DFT (r2SCAN) gives vacancy-mediated migration of cobalt in TaC (tantalum carbide) (No. 225) (substitutional on the C site, paired with a C vacancy, chemical potentials limited by the elemental phases or spontaneous vacancy formation, competing compounds neglected) (remark: this method missed its lab check; diffusion in real samples may be far faster) a Ta-rich activation energy for diffusion via equilibrium vacancies of 2.51 eV and a C-rich activation energy for diffusion via equilibrium vacancies of 3.14 eV.
HISS gives interstitial O in amorphous In-Ga-Zn oxide (In:Ga:Zn = 1:3:6) (at a site where it rests at charge 0 as a peroxide ion, with O bonded to Ga at 1.92 Å, Zn at 2.13 Å, Zn at 2.19 Å, and O bonded to Zn at 2.08 Å, Ga at 2.08 Å) (remark: a learned potential made the glass; not checked against measurements, and a related check on crystals missed; one site in one model; includes a lasting rearrangement of the glass) a (2-/0) defect level below the bottom of the conduction band of 1.66 eV and a (2-/0) defect level above the top of the valence band of 1.83 eV.
ωB97X-D3(BJ) predicts that gaseous MoF5(NCO) (name: pentafluoro(isocyanato)molybdenum) has a molybdenum–fluorine distance (centre to ligand) of 1.829 angstrom, a distance between Mo and N of 1.904 angstrom, a smallest F–Mo–F valence angle of 89 degrees, a widest angle at molybdenum between two Mo–F bonds of 178 degrees, a smallest F–Mo–N bond angle of 91 degrees and a largest ∠F–Mo–N of 180 degrees.
r²SCAN+rVV10 gives monoclinic (P21/c) HfO2 (clamped to the polar phase's (101) plane at +2% biaxial strain, in its own lowest orientation) an effective coordination number of Hf of 6.7, an average bond length of Hf of 2.108 angstrom, an effective coordination number of O of 3.4 and an average bond length of O of 2.105 angstrom.
transition-state theory on optB88-vdW//r²SCAN+rVV10 predicts that the reaction O-[C4H12NSi]* + HfI4 → O-HfI3* + [C4H12NSi]I at a full inhibitor layer of bis(dimethylamino)dimethylsilane (bound by SiMe2(NMe2)2 + H* → SiC4H12N* + C2H7N; 2.1 per nm²) on non-crystalline SiO2 with 4.1 surface OH groups per square nanometer (A = 1.45 nm², P = 10 Pa) (remark: not checked against measurements; one patch of a glass that a learned potential made; the slab has a lower form; with estimated vibrations) has a decadic logarithm of the rate coefficient in s⁻¹ for reaction out of the adsorbed state at 250 °C of -2.6.
DFT (r2SCAN) gives C on N's site next to a vacancy of N in rock-salt TiN (Fm-3m) (in the lowest form on its migration path) (remark: a rival form or path lies close; not checked against measurements) an Ω_rel of 0.8 Å³.
RPBE on rescaled rev-vdW-DF2 geometries gives As in place of one Si atom 5.0 Å below the Ni/Si-terminated NiSi(010) surface (axes b < a < c) (remark: the same calculation in rev-vdW-DF2 missed its lab check on pure metals) an energy change on replacing one silicon atom with arsenic drawn from gaseous AsH3 less 3/2 H2, the removed atom going to solid silicon of 0.37 eV.
RPBE + defect scattering theory gives B substituting for Nb in an off-center position in NbSi2 (niobium silicide) (No. 180) (remark: not checked against measurements) an isotropic average of the dilute-limit defect resistivity per at.% of 62.6 μΩ cm per at.%.